Crystal, Symmetry, Theory, Remark, Energy of mixing from Rb2MnHgF6 and Cs2MnHgF6 in the Fm-3m structure [meV/atom]
CsRbMnHgF6, F-43m, PBE, doubtful: the cell and its end members may not have kept one structure, 1.170